Simulation summary

5-layer stack of WS2 in AbA CaC AbA BaB AcA stacking, stacking written from the bottom layer up, anion sites capitalized by DFT (LDA) (remark: not checked against measurements) → lattice constant set equal to that of the freestanding monolayer 3.131 Å, dipole potential step (upper vacuum relative to lower vacuum) -78.5 mV, out-of-plane 2D polarisation (positive upwards) -0.695 pC/m
van der Waals stack of 6 MoS2 monolayers arranged as AbA/BcB/AbA/BcB/AbA/BcB, stacking written from the bottom layer up, anion sites capitalized by optB86b-vdW (remark: not checked against measurements) → lattice constant set equal to that of the freestanding monolayer 3.161 Å, layer-layer binding energy per vdW interface 25.23 meV/Å^2, dipole potential step (upper vacuum relative to lower vacuum) -59.1 mV, out-of-plane 2D polarisation (positive upwards) -0.523 pC/m